DFT results

formula; symmetry; functional; reflection dip wavelength λ_dip [nm]; reflectivity at the dip [%]
In1 N2 P1 Zr4; P-6m2; r2SCAN; 460; 51